Calculated properties

We ran r²SCAN on Be11C4N2 (P63mc) and found that its magnetic moment is 0.00 μB/atom.
We ran HSE on YCu<sub>3</sub>S<sub>3</sub> (R-3, No. 148) and found that its magnetic moment is 0.00 μB/atom.